We ran PET-MAD-S 1.6 (machine-learned potential) on the (10-10) Mg3Y3Pd2Au surface [P-62m] (film thickness 12.9 Å) and found that its surface energy γ is 1.23 J m-2.
When the (0 0 1) Sc2SbS surface [Pnma] (film thickness 6.5 Å) is calculated with PET-MAD-S 1.6 (machine-learned potential), the surface energy γ is 1.45 J m-2.
We ran DFT-LDA on the (110) surface of Ta2VMo3 [P4/mmm] (8.9 Å film) (remark: doubtful: it includes the strain energy of another functional's geometry) and found that its surface energy γ is 3.16 J m-2.
We ran DFT (PBEsol) on the (1 0 0) AlBN2 surface [P-4m2] (film thickness 9.8 Å) and found that its surface energy γ is 2.02 J m-2.
We ran DFT (PBEsol) on the (010) surface of FeNiB2 [P21/m] (6.0 Å film) and found that its surface energy γ is 3.26 J m-2.
When the (1 1 0) Y4AgIn surface [P4/mmm] (film thickness 5.0 Å) is calculated with r2SCAN meta-GGA, the surface energy γ is 0.96 J m-2.
When the (0 0 1) La2In surface [Pnma] (film thickness 9.8 Å) is calculated with TM (remark: doubtful: it includes the strain energy of another functional's geometry), the surface energy γ is 1.10 J m-2.
When the (11-20) ScHfN2 surface [R-3m] (film thickness 9.5 Å) is calculated with DFT (PBEsol), the surface energy γ is 3.17 J m-2.
We ran DFT (PBEsol) on the (1 0 0) Zr4PtCu surface [I422] (film thickness 10.0 Å) and found that its surface energy γ is 1.99 J m-2.
We ran MACE-MPA-0 (machine-learned potential) on the (1 0 1) L10 VRh surface (film thickness 4.3 Å) (remark: doubtful: the cells may differ in a second way, such as a distortion that only some of them made, so their differences needn't come from the stated change) and found that its surface energy γ is 1.81 J m-2.
We ran r2SCAN meta-GGA on the (1 1 0) Fe3Al5 surface [P4/mmm] (film thickness 4.1 Å) and found that its surface energy γ is 1.51 J m-2.
We ran r2SCAN+SOC on the (10-11) surface of Sn4SbP2 [R-3m] (10.5 Å film) (remark: doubtful: it includes the strain energy of another functional's geometry) and found that its surface energy γ is 0.43 J m-2.
We ran vdW-DF-cx on the (0 0 1) Nb3MoRu surface [Cmcm] (film thickness 9.0 Å) (remark: doubtful: it includes the strain energy of another functional's geometry) and found that its surface energy γ is 3.00 J m-2.
When the (0 1 0) Sc2In2GaN5 surface [Immm] (film thickness 9.1 Å) is calculated with HSE06 hybrid DFT, the surface energy γ is 0.96 J m-2.
When the (101) surface of Nb2Co2In [P4/mbm] (8.4 Å film) is calculated with r2SCAN meta-GGA, the surface energy γ is 2.17 J m-2.
We ran DFT (PBEsol) on the (11-20) Cu6Al surface [R-3m] (film thickness 6.5 Å) and found that its surface energy γ is 1.63 J m-2.
When the (1 1 0) lithium cadmium borate surface [P-1] (film thickness 8.8 Å) is calculated with GAM (remark: doubtful: it includes the strain energy of another functional's geometry), the surface energy γ is 0.99 J m-2.
We ran DFT (PBEsol) on the (0 0 1) eta-AuSn4 surface [Ccce] (film thickness 6.5 Å) and found that its surface energy γ is 0.58 J m-2.
When the (11-20) Sn3P4 surface [R-3m] (film thickness 6.1 Å) is calculated with r2SCAN meta-GGA, the surface energy γ is 0.54 J m-2.
We ran DFT (PBEsol) on the (100) surface of In5GaP6 [C2] (18.5 Å film) and found that its surface energy γ is 0.70 J m-2.
When the (001) surface of Ti2Ga [Cmcm] (9.1 Å film) is calculated with DFT (PBEsol), the surface energy γ is 2.03 J m-2.
We ran DFT (PBEsol) on the (001) surface of Y5Bi4S [I4/m] (12.3 Å film) and found that its surface energy γ is 0.50 J m-2.
When the (0001) CoNi2Al4 surface [R-3m] (film thickness 6.5 Å) is calculated with SCAN+rVV10 (remark: doubtful: it includes the strain energy of another functional's geometry), the surface energy γ is 2.00 J m-2.
We ran HSE06 hybrid DFT on the (11-20) Ru5Rh surface [P-6m2] (film thickness 8.1 Å) (remark: doubtful: it includes the strain energy of another functional's geometry) and found that its surface energy γ is 3.63 J m-2.